Simulation summary

SnSiS2Se2, sheet, +3% biaxial strain in its plane / DFT-LDA / elastic strain energy 20.93 meV/atom / average in-plane stress (tensile positive) 2.839 N/m
Ga2SiTe (P3m1), +2% biaxial strain in the (0001) plane / PET-OMat-S+D3(BJ) (machine-learned potential) / elastic strain energy 7.804 meV/atom / avg. in-plane stress (+ = tension) 2.404 GPa
WMoSi4 (P2), -2.4% biaxial strain in the (001) plane / PET-OMAD-S (machine-learned potential) / elastic strain energy 23.11 meV/atom / avg. in-plane stress (+ = tension) -12.09 GPa
HfSSe, ultrathin sheet, +3.2% uniaxial strain along the shortest lattice vector, other dimensions fixed / MACE-MPA-0 (machine-learned potential) / elastic strain energy 8.494 meV/atom / uniaxial stress as force per unit width (positive for tension) 2.066 N/m
PbZrO3 (Pnma), under uniaxial strain of +3% in the [010] direction, other dimensions fixed / DFT (PBEsol) / elastic strain energy 9.126 meV/atom / σ (uniaxial, tension positive) 7.170 GPa
GeSi2O6 (C2), uniaxial [100] strain of +0.8% / MACE-MPA-0 (machine-learned potential) / elastic strain energy 0.192 meV/atom / σ (uniaxial, tension positive) 0.575 GPa
AlP2N3 (C2/m), -0.5% biaxial strain parallel to (001) / rev-vdW-DF2 / elastic strain energy 0.223 meV/atom / avg. in-plane stress (+ = tension) -0.289 GPa
rock-salt InSb, uniaxial [111] strain of -1% / PET-MAD-S 1.6 (machine-learned potential) / elastic strain energy 0.414 meV/atom / σ (uniaxial, tension positive) -0.460 GPa
Mo3S4Te2, ultrathin sheet, +1.6% uniaxial strain along the shortest lattice vector, other dimensions fixed / DFT (PBEsol) / elastic strain energy 2.614 meV/atom / uniaxial stress as force per unit width (positive for tension) 1.845 N/m
Sn2Si3C2Ge3 (R3m), (0001) in-plane biaxial strain of +2.4%, no out-of-plane cell relaxation / SevenNet-l3i5 (machine-learned potential) (remark: doubtful: it relaxed to a cell whose proportions differ from the given one's by over 8%) / elastic strain energy 7.406 meV/atom / avg. in-plane stress (+ = tension) 2.440 GPa
NaTaN2 (R-3m), +4.5% biaxial strain parallel to (0001) / DFT-LDA / elastic strain energy 68.13 meV/atom / avg. in-plane stress (+ = tension) 19.59 GPa
MnP-type NiSi, -2% biaxial strain parallel to (010) / DFT (PBEsol) / elastic strain energy 5.861 meV/atom / avg. in-plane stress (+ = tension) -3.837 GPa
TiPt2NiSi4 (Pm), +1.6% biaxial strain in the (010) plane / PET-OMat-S (machine-learned potential) / elastic strain energy 2.737 meV/atom / avg. in-plane stress (+ = tension) 2.007 GPa
zinc-blende CdTe (F-43m), -0.8% uniaxial strain along [001] / r2SCAN meta-GGA / elastic strain energy 0.163 meV/atom / σ (uniaxial, tension positive) -0.184 GPa
CsRbO (F-43m), -1.5% biaxial strain in the (001) plane / r2SCAN meta-GGA / elastic strain energy 3.170 meV/atom / avg. in-plane stress (+ = tension) -1.132 GPa
NaMgAs (P4/nmm), uniaxial [100] strain of -1% / DFT-LDA / elastic strain energy 0.566 meV/atom / σ (uniaxial, tension positive) -0.818 GPa
NbRu2Al (P4/mmm), shear strain of +2.25% between the [110] and [001] directions / PET-OMAD-S (machine-learned potential) / elastic strain energy 2.395 meV/atom / shear stress σs 2.374 GPa
cubic Ba2CaWO6, -1.6% biaxial strain parallel to (001) / DFT (PBEsol) / elastic strain energy 7.317 meV/atom / avg. in-plane stress (+ = tension) -4.886 GPa
InGa6AlN8 (Cm), uniaxial [100] strain of -3% / GFN1-xTB (tight binding) / elastic strain energy 5.627 meV/atom / σ (uniaxial, tension positive) -4.460 GPa
ZrSi2N4 (R3m), +3.6% biaxial strain parallel to (0001) / DFT (PBEsol) / elastic strain energy 23.91 meV/atom / avg. in-plane stress (+ = tension) 9.552 GPa
In4O4SeS (P-6m2), +1% biaxial strain parallel to (0001) / r2SCAN meta-GGA / elastic strain energy 1.935 meV/atom / avg. in-plane stress (+ = tension) 2.067 GPa
WSSe (P-3m1), +1.5% biaxial strain parallel to (0001) / PET-OMat-S+D3(BJ) (machine-learned potential) / elastic strain energy 6.472 meV/atom / avg. in-plane stress (+ = tension) 3.602 GPa
β-P4S5, uniaxial [001] strain of +1.5% / r2SCAN+D3(BJ) / elastic strain energy 0.235 meV/atom / σ (uniaxial, tension positive) 0.260 GPa
GaAs, (001) in-plane biaxial strain of +3%, no out-of-plane cell relaxation / r2SCAN meta-GGA / elastic strain energy 19.83 meV/atom / avg. in-plane stress (+ = tension) 4.354 GPa
PtCd2Zn (P4/mmm), uniaxial [001] strain of +1% / DFT-LDA (remark: doubtful) / elastic strain energy 0.135 meV/atom
Ba2SrTi3O9 (Pmm2), uniaxial [100] strain of +1% / rigid-ion Morse (force field) (remark: doubtful) / elastic strain energy 0.537 meV/atom / σ (uniaxial, tension positive) 1.353 GPa
Zr3VN4 (Pm-3m), -0.5% biaxial strain in the (001) plane / SevenNet-l3i5 (machine-learned potential) / elastic strain energy 1.033 meV/atom / avg. in-plane stress (+ = tension) -2.858 GPa
WGe2 (I4/mmm), uniaxial [001] strain of -1.5% / MACE-MPA-0 (machine-learned potential) / elastic strain energy 3.543 meV/atom / σ (uniaxial, tension positive) -4.985 GPa
Ga6N5P (P3m1), +1% biaxial strain parallel to (0001) / PET-MAD-S 1.6 (machine-learned potential) / elastic strain energy 2.536 meV/atom / avg. in-plane stress (+ = tension) 3.171 GPa
2H-WSe2 (P63/mmc), uniaxial [0001] strain of -3.6% / PBE+D3(BJ) / elastic strain energy 6.839 meV/atom / σ (uniaxial, tension positive) -3.282 GPa
beta-tridymite SiO2 (P63/mmc), +0.8% biaxial strain in the (10-10) plane / DFT (PBE) / elastic strain energy 1.468 meV/atom / avg. in-plane stress (+ = tension) 1.777 GPa
ZrTi2N3 (P-3m1), -3% biaxial strain parallel to (0001) / PET-MAD-S 1.6 (machine-learned potential) / elastic strain energy 23.17 meV/atom / avg. in-plane stress (+ = tension) -12.48 GPa